DFT results

DFT-r2SCAN run on rhodium metal (space group Fm-3m, cubic), pair of substitutional copper (replacing rhodium) and interstitial carbon atoms, 108-site cell, d_pair = 3.32 Å, 3 host neighbors in common, CN(C–Rh) = 6 finished: minimum C-Rh distance = 2.00 Å